1. trigonal Cd2HgF6 (P-3m1, #164), In substituting for Cd, 1 out of 8: DFT-PBEsol energy of substitution -1.00 eV